Crystal & Case & Functional & Remark & Energy of the overall reaction per atom removed [eV] \\
\hline
α-AlF₃(112̄0) surface & reaction Al* + 3 F* + 2 Sn(acac)2(g) → Al vacancy + AlF(acac)2(g) + 2 SnF(acac)(g) at a top Al atom (originally bonded to 5 F), 1.39 nm² supercell & ωB97M-V//r2SCAN+rVV10 & r2SCAN+rVV10 missed its lab check on which materials etch & 2.58 \\